Computed values

Crystal; System; Method; Remark; Result
freestanding (-111)-oriented monoclinic Hf0.5Zr0.5O2 (P21/c) thin film with a thickness of 6 cation layers; Hf and Zr in alternate planes, 2×1 cell, bare; r2SCAN+rVV10; not checked against measurements; "avg. bond length of surface O (CN = 2) 1.98 Å; avg. Bader charge of surface O (CN = 2) -1.21 e; avg. bond length of surface O (CN = 3) 2.14 Å; avg. Bader charge of surface O (CN = 3) -1.33 e; avg. bond length of surface O (CN = 4) 2.19 Å; avg. Bader charge of surface O (CN = 4) -1.36 e"
a free-standing (111) film of 4 cation layers cut from polar orthorhombic (Pca21) ZrO2; polar axis c, with 1 × (OH⁻ added on the positive face and H⁺ added on the negative face) per 46 Å² cell; r2SCAN+rVV10; not checked against measurements; "average M–O_2c bond length on the negative polar face 2.01 Å; mean Bader charge on O atoms coordinated to 2 cations on the negatively poled surface -1.28 e; average M–O_3c bond length on the negative polar face 2.16 Å; mean Bader charge on O atoms coordinated to 3 cations on the negatively poled surface -1.34 e; average M–O_4c bond length on the negative polar face 2.19 Å; mean Bader charge on O atoms coordinated to 4 cations on the negatively poled surface -1.34 e"
freestanding (011)-oriented monoclinic HfO2 (P21/c) thin film with a thickness of 8 cation layers; at +1.5% biaxial strain, bare; r2SCAN+rVV10; not checked against measurements; "avg. bond length of surface O (CN = 2) 1.97 Å; avg. Bader charge of surface O (CN = 2) -1.22 e; avg. bond length of surface O (CN = 3) 2.12 Å; avg. Bader charge of surface O (CN = 3) -1.32 e"